First-principles data

Formula  Case  Functional  Remark  Result
a rearranged form of bare β-Si3N4(0001), after replacing 2 N by 3 O at 0.7 places per nm²  1.50 nm² cell  r2SCAN+rVV10  -  q_Si from Bader analysis before modification, averaged over surface Si that will bond to 1 added O 3.15 e; final-state mean Bader charge of surface silicon bonded to 1 added O 3.20 e; initial mean bond distance to back-bonded N neighbors, intact bonds, for surface Si that takes up 1 added O 1.775 angstrom; mean d(Si–N) of intact back bonds, post-modification, surface Si with 1 added O 1.747 angstrom
a rearranged form of amorphous InGaZnO4 with OH, after replacing 6.9 OH per nm² by Cl  1.16 nm² cell  r2SCAN+rVV10  a rebuilt layer, which a real surface needn't reach; one patch of a glass that a learned potential made  q_Ga from Bader analysis before modification, averaged over surface Ga that will bond to 1 added Cl 1.95 e; final-state mean Bader charge of surface gallium bonded to 1 added Cl 1.88 e; initial mean bond distance to back-bonded O neighbors, intact bonds, for surface Ga that takes up 1 added Cl 1.885 angstrom; mean d(Ga–O) of intact back bonds, post-modification, surface Ga with 1 added Cl 1.865 angstrom
In₂O₃(111) (bixbyite phase, fluorinated, 3.4 μ-F/nm²) + 3.4 adsorbed HF/nm²  1.78 nm² surface cell  r2SCAN+rVV10  a rebuilt layer, which a real surface needn't reach  q_In from Bader analysis before modification, averaged over surface In that will bond to 1 added F 1.95 e; final-state mean Bader charge of surface indium bonded to 1 added F 2.00 e; average length of intact back bonds to F and O before modification, for surface In that bonds to 1 added F 2.194 angstrom; post-modification mean length of intact back-bonds to F and O at surface In sites with 1 added F 2.206 angstrom
OH/H-terminated Si(100)-(2×1), one OH and one H per dimer with the OH all on one side of the row, with 1.7 OH per nm² replaced by F  1.18 nm² surface cell  r2SCAN+rVV10  -  q_Si from Bader analysis before modification, averaged over surface Si that will bond to 1 added F 0.78 e; final-state mean Bader charge of surface silicon bonded to 1 added F 0.79 e; mean d(Si–Si) of intact back bonds, pre-modification, surface Si receiving 1 added F 2.378 angstrom; mean bond distance from surface Si carrying 1 added F to its back-bonded Si neighbors, intact bonds, after modification 2.375 angstrom
fluorinated MgO(111), with 13.1 bridging F per nm², after replacing 6.6 O per nm² by 2 F each  0.92 nm² cell  r2SCAN+rVV10  a rebuilt layer, which a real surface needn't reach  mean Bader charge of lifted surface Mg bonded to 2 F from the added atoms, before modification 1.76 e; Bader charge after modification (mean), lifted surface Mg bonded to 2 added F 1.79 e; mean length of the intact back bonds to F before the modification (lifted surface Mg bonded to 2 F of the added atoms) 1.964 Å; mean length of the intact back bonds to F after the modification (lifted surface Mg bonded to 2 F of the added atoms) 2.018 Å
hydroxylated wurtzite ZnO(0001) carrying 5.6 μ-OH per nm², after 7.4 HCl per nm² were adsorbed  1.08 nm² surface cell  r2SCAN+rVV10  a rebuilt layer, which a real surface needn't reach; the polar slab has an unscreened field  q_O from Bader analysis before modification, averaged over surface O that will bond to 1 added H -1.28 e; final-state mean Bader charge of surface oxygen bonded to 1 added H -1.24 e; initial mean bond distance to back-bonded Zn neighbors, intact bonds, for surface O that takes up 1 added H 1.966 angstrom; mean d(O–Zn) of intact back bonds, post-modification, surface O with 1 added H 2.053 angstrom
cubic TaN(100) + 15.6 F/nm² (adsorbed on the bare surface)  0.77 nm² surface cell  r2SCAN+rVV10  a rebuilt layer, which a real surface needn't reach; r2SCAN+rVV10's magnetism here may be an artefact; the slab may be too thin; the starting surface has a lower form  mean Bader charge of lifted surface Ta bonded to 1 F from the added atoms, before modification 1.65 e; Bader charge after modification (mean), lifted surface Ta bonded to 1 added F 2.33 e; mean d(Ta–N) of intact back bonds before modification (lifted surface Ta bearing 1 added F) 2.233 angstrom; average length of the intact Ta–N back bonds after surface modification (lifted surface Ta bonded to 1 added F) 2.214 angstrom
bare NiAl(110) following iodine adsorption, 1.1 × 10¹⁴ cm⁻² I added  0.92 nm² surface cell  r2SCAN+rVV10  -  q_Ni from Bader analysis before modification, averaged over surface Ni that will bond to 1 added I -1.81 e; final-state mean Bader charge of surface nickel bonded to 1 added I -1.52 e; initial mean bond distance to back-bonded Al neighbors, intact bonds, for surface Ni that takes up 1 added I 2.448 angstrom; mean d(Ni–Al) of intact back bonds, post-modification, surface Ni with 1 added I 2.484 angstrom
OH-terminated a-Al₂O₃ (rearranged) after substitution of F for 5.4 OH per nm²  1.11 nm² surface cell  r2SCAN+rVV10  a rebuilt layer, which a real surface needn't reach; one patch of a glass that a learned potential made  q_Al from Bader analysis before modification, averaged over surface Al that will bond to 1 added F 2.58 e; final-state mean Bader charge of surface aluminum bonded to 1 added F 2.59 e; initial mean bond distance to back-bonded O neighbors, intact bonds, for surface Al that takes up 1 added F 1.832 angstrom; mean d(Al–O) of intact back bonds, post-modification, surface Al with 1 added F 1.819 angstrom
I-covered Cu(110) at a coverage of 2.8 I atoms/nm², starting from the clean surface  0.72 nm² surface cell  r2SCAN+rVV10  -  q_Cu from Bader analysis before modification, averaged over surface Cu that will bond to 1 added I 0.00 e; final-state mean Bader charge of surface copper bonded to 1 added I 0.07 e; mean d(Cu–Cu) of intact back bonds, pre-modification, surface Cu receiving 1 added I 2.474 angstrom; mean bond distance from surface Cu carrying 1 added I to its back-bonded Cu neighbors, intact bonds, after modification 2.494 angstrom
hydroxylated monoclinic HfO₂(-111) surface bearing 2.3 terminal OH/nm² and 2.3 bridging OH/nm², after 3.1 OH/nm² were substituted by Cl  1.31 nm² surface cell  r2SCAN+rVV10  -  q_Hf from Bader analysis before modification, averaged over surface Hf that will bond to 1 added Cl 2.72 e; final-state mean Bader charge of surface hafnium bonded to 1 added Cl 2.70 e; initial mean bond distance to back-bonded O neighbors, intact bonds, for surface Hf that takes up 1 added Cl 2.158 angstrom; mean d(Hf–O) of intact back bonds, post-modification, surface Hf with 1 added Cl 2.141 angstrom
N-covered Al(110) at a coverage of 6.7 N atoms/nm², starting from the clean surface  0.90 nm² surface cell  r2SCAN+rVV10  a rebuilt layer, which a real surface needn't reach  q_Al from Bader analysis before modification, averaged over surface Al that will bond to 1 added N 0.04 e; final-state mean Bader charge of surface aluminum bonded to 1 added N 0.68 e; mean d(Al–Al) of intact back bonds, pre-modification, surface Al receiving 1 added N 2.819 angstrom; mean bond distance from surface Al carrying 1 added N to its back-bonded Al neighbors, intact bonds, after modification 2.841 angstrom
Cl-covered Pt(110) at a coverage of 4.6 Cl atoms/nm², starting from the clean surface  0.87 nm² surface cell  r2SCAN+rVV10  its electronic state is in doubt; r2SCAN+rVV10's magnetism here may be an artefact  q_Pt from Bader analysis before modification, averaged over surface Pt that will bond to 1 added Cl -0.03 e; final-state mean Bader charge of surface platinum bonded to 1 added Cl 0.13 e; mean d(Pt–Pt) of intact back bonds, pre-modification, surface Pt receiving 1 added Cl 2.706 angstrom; mean bond distance from surface Pt carrying 1 added Cl to its back-bonded Pt neighbors, intact bonds, after modification 2.732 angstrom
initially bare AlN(10-10), after adsorbing 4.3 Cl per nm²  0.93 nm² cell  r2SCAN+rVV10  a rebuilt layer, which a real surface needn't reach  q_Al from Bader analysis before modification, averaged over surface Al that will bond to 1 added Cl 2.46 e; final-state mean Bader charge of surface aluminum bonded to 1 added Cl 2.49 e; initial mean bond distance to back-bonded N neighbors, intact bonds, for surface Al that takes up 1 added Cl 1.843 angstrom; mean d(Al–N) of intact back bonds, post-modification, surface Al with 1 added Cl 1.881 angstrom
anatase TiO₂(101) following replacement of oxygen by fluorine on the bare surface, 0.9 O/nm² removed and 2 F added per O  1.16 nm² surface cell  r2SCAN+rVV10  -  q_Ti from Bader analysis before modification, averaged over surface Ti that will bond to 1 added F 2.33 e; final-state mean Bader charge of surface titanium bonded to 1 added F 2.38 e; initial mean bond distance to back-bonded O neighbors, intact bonds, for surface Ti that takes up 1 added F 1.999 angstrom; mean d(Ti–O) of intact back bonds, post-modification, surface Ti with 1 added F 1.941 angstrom
α-quartz SiO₂(0001) with 9.7 geminal silanols per nm², following Cl-for-OH substitution at 3.5 per nm²  1.44 nm² surface cell  r2SCAN+rVV10  -  q_Si from Bader analysis before modification, averaged over surface Si that will bond to 1 added Cl 3.35 e; final-state mean Bader charge of surface silicon bonded to 1 added Cl 3.29 e; initial mean bond distance to back-bonded O neighbors, intact bonds, for surface Si that takes up 1 added Cl 1.620 angstrom; mean d(Si–O) of intact back bonds, post-modification, surface Si with 1 added Cl 1.613 angstrom
reconstructed, initially clean β-Ga₂O₃(010) surface with 10.2 adsorbed H atoms per nm²  1.37 nm² surface cell  r2SCAN+rVV10  a rebuilt layer, which a real surface needn't reach  q_Ga from Bader analysis before modification, averaged over surface Ga that will bond to 1 added H 1.92 e; final-state mean Bader charge of surface gallium bonded to 1 added H 1.71 e; initial mean bond distance to back-bonded O neighbors, intact bonds, for surface Ga that takes up 1 added H 1.968 angstrom; mean d(Ga–O) of intact back bonds, post-modification, surface Ga with 1 added H 1.952 angstrom
H-covered Pd(111) at a coverage of 22.9 H atoms/nm², starting from the clean surface  0.79 nm² surface cell  r2SCAN+rVV10  its electronic state is in doubt; r2SCAN+rVV10's magnetism here may be an artefact  q_Pd from Bader analysis before modification, averaged over surface Pd that will bond to 1 added H 0.02 e; final-state mean Bader charge of surface palladium bonded to 1 added H 0.00 e; mean d(Pd–Pd) of intact back bonds, pre-modification, surface Pd receiving 1 added H 2.750 angstrom; mean bond distance from surface Pd carrying 1 added H to its back-bonded Pd neighbors, intact bonds, after modification 2.780 angstrom
O-covered Ru(0001) at a coverage of 7.9 O atoms/nm², starting from the clean surface  0.76 nm² surface cell  r2SCAN+rVV10  -  q_Ru from Bader analysis before modification, averaged over surface Ru that will bond to 1 added O -0.06 e; final-state mean Bader charge of surface ruthenium bonded to 1 added O 0.28 e; mean d(Ru–Ru) of intact back bonds, pre-modification, surface Ru receiving 1 added O 2.656 angstrom; mean bond distance from surface Ru carrying 1 added O to its back-bonded Ru neighbors, intact bonds, after modification 2.666 angstrom
clean p(2×2)-reconstructed Ge(100) surface with asymmetric (buckled) dimers after uptake of 1.6 Cl atoms/nm²  1.28 nm² surface cell  r2SCAN+rVV10  -  q_Ge from Bader analysis before modification, averaged over surface Ge that will bond to 1 added Cl 0.07 e; final-state mean Bader charge of surface germanium bonded to 1 added Cl 0.47 e; mean d(Ge–Ge) of intact back bonds, pre-modification, surface Ge receiving 1 added Cl 2.500 angstrom; mean bond distance from surface Ge carrying 1 added Cl to its back-bonded Ge neighbors, intact bonds, after modification 2.482 angstrom
bare TiN(100) following chlorine adsorption, 16.8 × 10¹⁴ cm⁻² Cl added  0.71 nm² surface cell  r2SCAN+rVV10  a rebuilt layer, which a real surface needn't reach; the slab may be too thin  mean Bader charge of lifted surface Ti bonded to 5 Cl from the added atoms, before modification 1.84 e; Bader charge after modification (mean), lifted surface Ti bonded to 5 added Cl 2.04 e
Cl-covered Ag(100) at a coverage of 18.1 Cl atoms/nm², starting from the clean surface  1.33 nm² surface cell  r2SCAN+rVV10  a rebuilt layer, which a real surface needn't reach  mean Bader charge of lifted surface Ag bonded to 4 Cl from the added atoms, before modification -0.02 e; Bader charge after modification (mean), lifted surface Ag bonded to 4 added Cl 0.58 e; pre-modification mean bond distance of intact back bonds to Ag for lifted surface Ag coordinated by 4 added Cl 2.883 angstrom; average length of the intact Ag–Ag back bonds after surface modification, for a lifted surface Ag bonded to 4 added Cl 3.034 angstrom
Si0.5Ge0.5(100), with OH on each dimer's Si and H on its Ge, on alternate sides of the row, after replacing 0.8 OH per nm² by F  1.23 nm² surface cell  r2SCAN+rVV10  one random arrangement of the alloy  q_Si from Bader analysis before modification, averaged over surface Si that will bond to 1 added F 1.08 e; final-state mean Bader charge of surface silicon bonded to 1 added F 1.00 e; pre-modification mean length of intact back-bonds to Ge and Si at surface Si sites that receive 1 added F 2.408 angstrom; mean bond length of the unbroken Si–Ge and Si–Si backbonds after surface modification (surface Si bound to 1 of the added F atoms) 2.403 angstrom
reconstructed fluorinated monoclinic ZrO₂(-111) surface bearing F, after replacement of 3.0 O atoms per nm² with 2 F each  1.33 nm² surface cell  r2SCAN+rVV10  a rebuilt layer, which a real surface needn't reach  mean Bader charge of lifted surface Zr bonded to 3 F from the added atoms, before modification 2.78 e; Bader charge after modification (mean), lifted surface Zr bonded to 3 added F 2.88 e; mean length of the intact back bonds to F before the modification (lifted surface Zr bonded to 3 F of the added atoms) 2.151 Å; mean length of the intact back bonds to F after the modification (lifted surface Zr bonded to 3 F of the added atoms) 2.118 Å
bare RuAl(110) following hydrogen adsorption, 4.0 × 10¹⁴ cm⁻² H added  1.00 nm² surface cell  r2SCAN+rVV10  r2SCAN+rVV10's magnetism here may be an artefact  q_Ru from Bader analysis before modification, averaged over surface Ru that will bond to 1 added H -1.83 e; final-state mean Bader charge of surface ruthenium bonded to 1 added H -1.69 e; initial mean bond distance to back-bonded Al neighbors, intact bonds, for surface Ru that takes up 1 added H 2.577 angstrom; mean d(Ru–Al) of intact back bonds, post-modification, surface Ru with 1 added H 2.588 angstrom
F-covered W(110) at a coverage of 14.2 F atoms/nm², starting from the clean surface  0.85 nm² surface cell  r2SCAN+rVV10  -  q_W from Bader analysis before modification, averaged over surface W that will bond to 2 added F -0.07 e; final-state mean Bader charge of surface tungsten bonded to 2 added F 0.52 e; mean d(W–W) of intact back bonds, pre-modification, surface W receiving 2 added F 2.717 angstrom; mean bond distance from surface W carrying 2 added F to its back-bonded W neighbors, intact bonds, after modification 2.706 angstrom